Simulation summary

Task: estimate the r2SCAN+U result for As2CrO7 in No. 1 (element: Na).
Answer: mean binding energy of Na in the voids 4.62 eV per atom, mean voltage on filling with Na 4.62 V and swelling on filling with Na 10.8 %

Task: estimate the DFT (PBE) result for Fe5Hf in No. 216.
Answer: magnetic moment 1.76 μB/atom

Q: What does DFT (r2SCAN) give for Sc3MgCo2 in P4/mmm?
A: The volume is 18.4 Å³/atom.

Q: What does DFT (PBE) give for Ta2OsIrGe2 in P-4m2?
A: The volume is 18.3 Å³/atom.

Task: estimate the DFT (PBE) result for Na3VF6 in P21/c.
Answer: magnetic moment 0.20 μB/atom

Q: What does G0W0@r2SCAN (with r2SCAN's spin-orbit coupling added) give for barium dihydride in No. 129?
A: The theoretical least direct gap by G0W0 with spin-orbit coupling is 5.30 eV and the theoretical excess of the least direct gap over the band gap by G0W0 with spin-orbit coupling is 0.75 eV.

Q: What does DFT (r2SCAN) give for Gd3TlN in Pm-3m?
A: The shear modulus is 58.1 GPa and the Young's modulus is 143 GPa.

Q: What does DD-r2SCANH with spin-orbit coupling give for BeMgSe2 in No. 122?
A: The excess of the least direct gap over the band gap by DD-r2SCANH is 0.00 eV.

Q: What does DFT (r2SCAN) give for KMo3Se3 in No. 176?
A: The magnetic moment is 0.00 μB/atom.

Q: What does r2SCAN+rVV10 give for PbTaO4 in Cc?
A: The formation energy is -2.34 eV/atom.

Q: What does hybrid DFT (HSE06) give for stannous monofluorophosphate in No. 9?
A: The theoretical least direct gap is 4.98 eV.

Task: estimate the DFT (PBEsol) result for Ti5CuP3 in Amm2.
Answer: volume 13.7 Å³/atom

Q: What does HSE06+D3 give for I4PdPt in No. 4?
A: The volume is 30.5 Å³/atom.

Q: What does DFT (r2SCAN) give for Be6Fe6Hf in No. 12?
A: The largest atomic moment is 2.39 μB, the magnetisation is 0.98 T, the size of the spin polarisation at Fermi level is 11 % and the lead of parallel spins over the best other order is 90 meV per magnetic atom.

Q: What does r2SCAN+U+rVV10 give for BrClV in No. 57?
A: The volume is 23.5 Å³/atom.

Task: estimate the r2SCAN+rVV10 result for CrF3KO2 in No. 25.
Answer: formation energy -2.26 eV/atom